Calculated properties

formula & system & method & lowest zone-center optical phonon frequency (negative if imaginary) [cm⁻¹] \\
\hline
aluminum monoselenide & 2D sheet, biaxial strain ε$_∥$ = +2% & MACE-MPA-0 (machine-learned potential) & 58.58 \\